Compound	Symmetry	Case	observed	Functional	Remark	Result
Co₃Ni₂	R3̄m, No. 166	-	-	r2SCAN, with a core hole	-	mean Ni 2p3/2 core-level binding energy from core-hole calculations 852.29 eV; range of Ni 2p3/2 core-level binding energies across sites 0.00 eV
Mg2Ga	Pnma	(013) surface	-	DFT (r2SCAN)	-	WF 3.9 eV
AlTi₇N₈	Fm3̄m, No. 225	-	-	DFT (r2SCAN)	-	bulk modulus B 293 GPa
MgSi₂C₂	P6̄m2, No. 187	-	-	TASK	-	calculated smallest vertical gap minus fundamental gap at the TASK level 1.98 eV
Cu₃WO₆	Pa3̄, No. 205	temperature: 300	-	Boltzmann equation in PET-OMat, on a structure that the potential relaxed and DFT didn't	-	orientationally averaged κph at room temperature from the BTE with MLIP force constants 1.48 W m-1 K-1; lattice thermal conductivity along the most conductive direction at room temperature from the Boltzmann transport equation with a machine-learned potential 1.48 W m-1 K-1; smallest principal value of the MLIP-based BTE lattice thermal conductivity tensor at room temperature 1.48 W m-1 K-1; ratio of maximum to minimum directional lattice thermal conductivity at room temperature from the Boltzmann transport equation with a machine learning interatomic potential 1.00; mean phonon thermal conductivity κph at room temperature for isotopically pure material (Boltzmann transport, machine-learned force field) 1.49 W m-1 K-1; phonon ⟨Γ/ω⟩ at room temperature (MLIP, BTE) 5.70 %
V₂W₃O₁₂	Pbcn, No. 60	-	-	r2SCAN+U	-	density ρ 4.90 g/cm3; formation energy ΔEcp relative to the most competing phases 44 meV/atom
ZnGaON	R3m	-	-	DFT (r2SCAN)	-	formation energy ΔEcp relative to the most competing phases 8 meV/atom
NiVO₃	R3c, No. 161	-	-	DFT (r2SCAN)	-	volume per atom 10 Å³/atom
Ni₄Ge₅Te₃	P1̄, No. 2	-	-	DFT (r2SCAN)	-	ΔEf -0.1 eV atom⁻¹
half-Heusler ZrCoAs	-	temperature: 300	-	Boltzmann equation in PET-OMAD, on a structure that the potential relaxed and DFT didn't	-	orientationally averaged κph at room temperature from the BTE with MLIP force constants 17.70 W m-1 K-1; lattice thermal conductivity along the most conductive direction at room temperature from the Boltzmann transport equation with a machine-learned potential 17.70 W m-1 K-1; smallest principal value of the MLIP-based BTE lattice thermal conductivity tensor at room temperature 17.70 W m-1 K-1; ratio of maximum to minimum directional lattice thermal conductivity at room temperature from the Boltzmann transport equation with a machine learning interatomic potential 1.00; mean phonon thermal conductivity κph at room temperature for isotopically pure material (Boltzmann transport, machine-learned force field) 18.05 W m-1 K-1; phonon ⟨Γ/ω⟩ at room temperature (MLIP, BTE) 0.60 %
TiPoO₄	C2/c, No. 15	-	-	r2SCANh	-	high-frequency dielectric constant 6.72; min ω_opt(Γ) 73 1/cm; highest phonon frequency at Γ with the non-analytical term correction 752 1/cm
CsRb₅BaSi₈O₂₀	Pm, No. 6	-	-	hybrid DFT (HSE06)	-	calculated minimum direct energy gap 6.07 eV; calculated Eg^SOC 5.94 eV
HgWSe₂	P6̄m2, No. 187	-	-	r2SCAN+rVV10	-	density ρ 9.99 g/cm3; cohesive energy 4.07 eV atom⁻¹
La₂Th₃Sn₃B	P6₃/mcm, No. 193	-	-	DFT (r2SCAN)	-	bulk modulus B 63 GPa
Li₂Sr₂Ca₂Ge₂Te₄Se₃	R3̄m, No. 166	-	-	r2SCAN+rVV10	without LO-TO splitting	highest optical phonon frequency at Γ 335 1/cm
VRe	Pm3̄m, No. 221	spin-orbit: if heavy	-	Eliashberg theory (on r2SCAN's linear response, with PBEsol's spin-orbit correction)	-	Tc (isotropic Migdal–Eliashberg) 0.0 K; anisotropic Eliashberg Tc with the r2SCAN functional (incl. SOC correction, if any) 0.0 K; electron-phonon coupling strength 0.30; Allen-Dynes logarithmic average frequency ωln (r2SCAN, any SOC correction included) 25.2 meV; electronic heat capacity coefficient calculated with r2SCAN, after any correction for spin-orbit interaction 2.73 mJ/(mol K²); product λ⟨ω²⟩ of EPC constant and mean square phonon frequency in r2SCAN, with any SOC correction 236 meV²
Cu₂ZnNiO₄	P4₁22, No. 91	-	-	hybrid DFT (HSE06)	-	frequency ω of the mode with the highest IR intensity at the HSE06 level 432 1/cm; HSE06 integrated intensity of the strongest infrared band 3021 km/mol per formula unit; summed intensity of all IR-active modes per unit volume with the HSE06 hybrid functional 57.30 km/mol per Å³; HSE06-calculated ratio of the strongest infrared line's strength to the summed strength of all lines 68 %; highest zone-centre vibrational wavenumber from HSE06, excluding the LO shift 600 1/cm
AlSn₆O₈	F4̄3m, No. 216	(110) face	-	DFT (r2SCAN)	-	WF 5.2 eV
ordered Ga₀.₇₅Al₀.₂₅Sb	I4̄2m, No. 121	-	-	hybrid DFT (HSE06)	-	calculated minimum direct energy gap 1.15 eV
Ba₄AgHgSnSb	R3m, No. 160	(0001) face	-	r2SCAN+rVV10	may be polar	surface energy σ 0.6 J m-2
BeAl₂TiO₆	Pnma, No. 62	-	-	DFT (r2SCAN)	-	ΔEf -3.3 eV atom⁻¹
ScTc₂SiC	Cmcm, No. 63	-	-	a learned potential, harmonic, on a structure that the potential relaxed and DFT didn't	-	minimum optical mode frequency at Γ from a machine-learning force field (MLFF, imaginary modes negative) 136 1/cm; ML-potential frequency of the top Gamma-point phonon excluding the LO shift 859 1/cm; MLIP-predicted frequency of the softest cell-doubling mode (negative for an unstable mode) 77 1/cm; frequency of the most unstable phonon mode with a machine-learned interatomic potential (negative, or 0 if all modes are stable) -17 1/cm; phonon ω_max (MLIP) 859 1/cm
Sr2PtAs2	Cmc21	temperature: 600, bands: hse06, carriers: holes, doping: 19	-	phonons at Γ and the response to a field (r2SCAN+rVV10)	-	static dielectric constant εs (AMSET input) 19.4; effective POP energy 17 meV
HfZrSb	Pnma	-	-	DFT (r2SCAN)	-	ΔEf -0.6 eV atom⁻¹
La₂Ti₅O₁₃	C2, No. 5	-	-	DFT (r2SCAN)	-	magnetization M 0.0 μB/atom
Ni₈Pt	Immm, No. 71	-	-	DFT (r2SCAN)	-	ΔEf 0.0 eV atom⁻¹
Mg₂Ti₆Zn	Fmmm, No. 69	-	-	r2SCAN+rVV10	-	volume per atom 18 Å³/atom
Pb6SiO8	P63mc	-	-	DFT (r2SCAN)	-	volume per atom 20 Å³/atom
Ba₃MgHf₆Ta₂O₂₁	P6₃/mcm, No. 193	-	-	DFT (r2SCAN)	-	magnetization M 0.0 μB/atom
SiB6	R-3m	-	SiB6 (phase not stated): formation enthalpy = -122 kJ/mol	DFT (PBEsol)	-	ΔEf 0.1 eV atom⁻¹
wurtzite gallium arsenide	-	temperature: 300	GaAs (F-43m): thermal conductivity = 46 W/(m K) (typical value)	r2SCAN+rVV10	-	κL along the highest-κ direction at room temperature (r2SCAN, BTE) 39.42 W m-1 K-1; mean κ_lat at room temperature with no phonon–isotope scattering (r2SCAN phonon BTE) 39.68 W m-1 K-1; four-phonon scattering fraction for heat-carrying modes at room temperature from the Boltzmann transport equation with r2SCAN 10.6 %; κ-weighted median phonon MFP (r2SCAN, BTE, 300 K) 166.9 nm; lattice thermal conductivity κa at room temperature from r2SCAN BTE calculations 39.42 W m-1 K-1; κL along b at room temperature (r2SCAN, phonon BTE) 39.42 W m-1 K-1
ordered Cd₀.₅Zn₀.₅Sb₂	P2₁/c, No. 14	-	-	r2SCAN+rVV10	-	bulk modulus B 43 GPa